HSE06 (relaxed in HSE06) run on substitutional Cl on the O site in amorphous Ga-Zn-O (Ga:Zn = 5:1), site-averaged value (remark: a learned potential made the glass; not checked against measurements) finished: ΔE_rxn of O vacancy filling (½Cl2 reference, charge 0 → +1, E_F = E_C, negative when favored) = -0.35 eV